At the transition-state theory on r²SCAN+rVV10 level, the reaction Si(nPr)(OMe)3 → C6H15O3Si* + H* (by C-H scission, with the H going to the surface's N; Si(nPr)(OMe)3 = trimethoxy(propyl)silane) on clean (100)-oriented TiN surface (1.16 nm² slab cell, gas phase at 10 Pa) (remark: this method missed its lab check on sticking probabilities; crowded by its periodic images; with estimated vibrations) shows a log10 of the pre-exponential factor for the reaction from the adsorbed state in s⁻¹ at 250 °C of 13.8 and a log10 of the first-order rate constant for reaction of the adsorbed species, in s⁻¹, at 250 °C of 0.5.

According to transition-state theory on r²SCAN+rVV10, the reaction AcOH → OAc* + H* (by O-H scission; AcOH = acetic acid) on Ru(0001) surface covered by disordered RuO2 with 3.8 OH/nm² (Ru native-oxide model) (1.57 nm² slab cell, gas phase at 10 Pa) (remark: this method missed its lab check on sticking probabilities; a lower path may exist; one patch of a glass that a learned potential made; the saddle may be that of another motion; with estimated vibrations) has a log10 of the pre-exponential factor for the reaction from the adsorbed state in s⁻¹ at 250 °C of 13.0 and a log10 of the first-order rate constant for reaction of the adsorbed species, in s⁻¹, at 250 °C of 7.8.

According to transition-state theory on r²SCAN+rVV10, the reaction O-H* + Hf(NMe2)4 → O-Hf(NMe2)3* + HNMe2 (Hf(NMe2)4 = tetrakis(dimethylamido)hafnium) at a full inhibitor layer of 1,2,4-triazole (bound by triazole + OH* → C2H2N3* + H2O; 4.2 per nm²) on amorphous HfO2 with 6.7 OH per nm² (1.19 nm² cell, gas at 10 Pa) (remark: not checked against measurements; one patch of a glass that a learned potential made; with estimated vibrations) has a log10 of the pre-exponential factor for the reaction from the adsorbed state in s⁻¹ at 250 °C of 12.9 and a log10 of the first-order rate constant for reaction of the adsorbed species, in s⁻¹, at 250 °C of 0.1.

According to transition-state theory on r²SCAN+rVV10, the reaction [S]* + MoO2Cl2 → Cl* + [S]MoO2Cl* at a full inhibitor layer of hexanethiol (bound by HexSH → C6H13* + S* + ½ H2; 2.6 per nm²) on pristine Mo(110) (1.54 nm² slab cell, gas phase at 10 Pa) (remark: not checked against measurements; from a constrained structure, not a true saddle; with estimated vibrations) has a log10 of the pre-exponential factor for the reaction from the adsorbed state in s⁻¹ at 400 °C of 13.2 and a log10 of the first-order rate constant for reaction of the adsorbed species, in s⁻¹, at 400 °C of 9.6.